{"compound": "P substituting for Si at the (112)[1-10] symmetric tilt grain boundary in C11b MoSi2", "system": "one solute atom per 0.82 nm²", "method": "RPBE", "remark": "not checked against measurements; the solute relaxes over 1 Å off that site", "segregation energy from a substitutional site in bulk MoSi2 (negative if bound) (most stable site) [eV]": -0.73}